Simulation summary

At the PET-OMat-S (machine-learned potential) level, Ni2Cu3Al2 (R3m) (-1% biaxial strain in the (0001) plane) shows an energy relative to the unstrained cell of 1.892 meV/atom and a mean in-plane stress, positive in tension of -2.487 GPa.